A random solid solution of Pd(S0.75Se0.25)2 (Pbca, orthorhombic) was studied in DFT-HSE06, where its computed band gap equals 0.85 eV. Within r²SCAN+rVV10 with HSE06 band edges, the Cl self-interstitial in tetragonal ThCl4 (I4_1/amd, tetragonal) is found to have a transition level above valence band (+1/-1) of 1.09 eV and a transition level below conduction band (+1/-1) of 4.22 eV. N at the Se position in orthorhombic Mg2OSe (Pmmn, orthorhombic) (in the growth regime where the defect forms most readily) was studied in r²SCAN with HSE06 band edges (remark: further charges may be stable), where its formation energy with Fermi level at valence band top (charge 0) equals 2.59 eV and its formation energy with Fermi level at valence band top (charge -1) equals 3.43 eV. Within r²SCAN+rVV10 with HSE06 band edges, F on Se's site in Al2Se3 (Cc) (site 4a at 0.14 0.42 0.36, in the growth that favours it most) (remark: further charges may be stable) is found to have a formation energy with Fermi level at valence band top (charge +1) of -0.48 eV and a formation energy with Fermi level at valence band top (charge -1) of 3.66 eV.